Computed values

[DFT-PBEsol] ordered Hf₀.₅Ti₀.₅Mn₂ (F4̄3m): ρ_calc = 9.55 g cm⁻³, ΔE vs. competing phases = 20 meV/atom, DOS at the Fermi level = 1.02 per eV per atom
[r²SCAN+rVV10] LuVBi₂ (P2₁/m): ρ_calc = 9.95 g cm⁻³, ΔE vs. competing phases = 62 meV/atom, cohesive energy = 4.07 eV atom⁻¹, DOS at the Fermi level = 0.31 per eV per atom
[DFT (r2SCAN)] Ga-III (I4/mmm), no spin: ρ_calc = 6.49 g cm⁻³, cohesive energy = 2.70 eV atom⁻¹, DOS at the Fermi level = 0.335 per eV per atom; vs experimental value: Ga (Cmce): density = 5.93 g/cm³ (293 K), cohesive energy = 2.78 eV per atom
[r²SCAN+rVV10] Ag₂InSbO₆ (Pnma): ρ_calc = 6.99 g cm⁻³, ΔE vs. competing phases = 85 meV/atom, cohesive energy = 3.95 eV atom⁻¹, DOS at the Fermi level = 0.14 per eV per atom